DFT results

Q: What does LDA give for tetragonal CHN (space group I4mm) (at 0.5 GPa)?
A: The wavenumber of the lowest-lying optical phonon at the Brillouin zone centre (negative if imaginary) is 281.9 cm^-1.

Q: What does PBEsol give for B₂PAs (space group I4̄2d, #122) (+1.6% axial strain in the [001] direction)?
A: The conduction-band effective mass is 0.30 mₑ.

Q: What does r²SCAN+rVV10 give for ScGeSbS4 (space group R3m)?
A: The crystallographic density Dx is 3.884 g/cc, the ⟨dNN⟩ is 2.558 angstrom, the a-axis lattice constant is 3.740 angstrom, the lattice parameter c is 38.92 angstrom and the mean radius of the first coordination shell around the sulfur site is 2.647 angstrom.

Q: What does PBEsol give for Ba₂CoPtN (space group P4/mmm, #123) (remark: not the ground state; doubtful)?
A: The elastic modulus C33 is 271.8 GPa, the elastic modulus C44 is 15.40 GPa, the Poisson's ratio (Hill) is 0.318, the longitudinal sound velocity vl (polycrystalline) is 3.790 km/s, the isotropic aggregate VS is 1.957 km/s and the Debye temperature from elastic constants is 233.8 K.

Task: estimate the PBEsol result for ScGaWO₆ (space group P3̄1c, #163).
Answer: bulk modulus B0 177 GPa

Q: What does AM05 give for Ir2Rh4Al3Ga3 (space group Pmmm)?
A: The DOS within ~0.4 eV of EF is 0.378 states/eV per atom.

Q: What does r²SCAN give for Mn₆NiAs₂ (space group P6̄2m, #189)?
A: The magnetization M is 2.25 μB per atom.

Q: What does LDA give for MnBAsO (space group Pmc2₁, #26)?
A: The magnetization M is 0.00 μB per atom.

Q: What does r²SCAN+D3(BJ) give for Hf₃TiS₄Se₄ (space group P3̄m1, #164) (+0.5% isotropic strain within the (0001) plane)?
A: The perpendicular strain ε⊥ along the (0001) normal is -0.230 %.

Task: estimate the r²SCAN result for RbAu2PSe4 (space group I222).
Answer: conduction-band effective mass 0.74 mₑ

Task: estimate the HSE06 result for SbPbF₇ (space group P1̄, #2) (remark: doubtful: it includes the strain energy of another functional's geometry).
Answer: heat of formation -2.41 eV/atom

Task: estimate the r²SCAN result for C14 ZrMn₂ (space group P6₃/mmc, #194) (ferromagnetic configuration).
Answer: DOS within ~0.4 eV of EF 1.096 states/eV per atom, spin polarization near the Fermi level -28.81 % and largest local spin magnetic moment μ_spin 2.775 μB

Q: What does SevenNet-l3i5 (machine-learned potential) give for Nb₅W₄Co (space group P4/mmm, #123)?
A: The elastic modulus C44 is 49.51 GPa, the Poisson's ratio (Hill) is 0.404, the longitudinal sound velocity vl (polycrystalline) is 4.831 km/s, the isotropic aggregate VS is 1.942 km/s and the Debye temperature from elastic constants is 256.1 K.

Q: What does PBEsol give for Na₂SiMoN₄ (space group I4̄, #82)?
A: The conduction-band effective mass is 1.51 mₑ.

Task: estimate the PBEsol result for FeGa₅ (space group I4/mcm, #140).
Answer: DOS within ~0.4 eV of EF 0.587 states/eV per atom, spin polarization near the Fermi level -25.98 %, shear modulus (VRH average) 26.97 GPa, Hill Young's modulus EH 73.63 GPa, elastic modulus C11 136.0 GPa and elastic modulus C12 48.92 GPa

Q: What does sX-LDA give for alpha-cristobalite SiO2 (space group P41212) (+4.5% shear strain between [001] and [100])?
A: The conduction-band effective mass is 0.55 mₑ.
As measured, SiO2 (amorphous) has an electron mass of 0.5 m_e (film, tunnelling effective mass, thermally grown thin oxide, Fowler-Nordheim tunnelling).

Task: estimate the WC result for RbKCdO₂ (space group I4mm, #107).
Answer: directionally averaged hole effective mass (harmonic mean) 2.123 mₑ

Task: estimate the HSE06 result for Y₂As (space group P4/nmm, #129).
Answer: DOS within ~0.2 eV of EF 0.564 states/eV per atom, shear modulus (VRH average) 50.78 GPa, Hill Young's modulus EH 123.4 GPa, elastic modulus C11 125.4 GPa, elastic modulus C12 43.01 GPa and elastic modulus C13 33.60 GPa

Q: What does PBEsol give for InGaSb₂ (space group R3̄m, #166)?
A: The wavenumber of the lowest-lying optical phonon at the Brillouin zone centre (negative if imaginary) is 68.48 cm^-1.

Task: estimate the mBJ result for MoSbF₆ (space group R3̄, #148).
Answer: magnetization M 0.38 μB per atom

Q: What does TASK give for Hf3TiSe5Te3 (space group P3m1) (+2.4% uniaxial strain along [1-100])?
A: The calculated Eg is 0.00 eV.

Q: What does PET-OMat-S (machine-learned potential) give for SrB₆ (space group Pm3̄m, #221) (uniaxial strain ∥ [110]: -2.25%, transverse dimensions constant)?
A: The energy difference ΔE with respect to the unstrained lattice is 4.917 meV per atom and the uniaxial tensile stress (negative in compression) is -6.726 GPa.

Task: estimate the EAM (force field) result for Mo₇Al (space group Fm3̄m, #225).
Answer: shear modulus (VRH average) 43.09 GPa, Hill Young's modulus EH 116.0 GPa, elastic modulus C11 156.2 GPa, elastic modulus C12 109.6 GPa, elastic modulus C44 64.98 GPa and Poisson's ratio (Hill) 0.345

Task: estimate the HSE06 result for LiCN (space group Pnma) (+2.4% shear strain between [001] and [010]) (remark: doubtful).
Answer: directionally averaged hole effective mass (harmonic mean) 4.518 mₑ